harmonic phonons in HSE06 (as a correction to r2SCAN's) predicts that tetragonal NpBa₂LiO₆ (I4/m, No. 87) (element: Np) has a lowest HSE06 optical phonon frequency at Γ (negative if imaginary) of 35 1/cm, a highest Γ-point phonon frequency without LO-TO splitting (HSE06) of 761 1/cm, a HSE06-calculated lowest vibrational frequency among modes that double the unit cell (negative for an unstable mode) of 44 1/cm, a HSE06 imaginary soft-mode frequency (most negative value, 0 if none) of 0 1/cm, an upper limit of the phonon spectrum calculated with HSE06 of 761 1/cm and a ⟨ωph⟩ (HSE06) of 270 1/cm.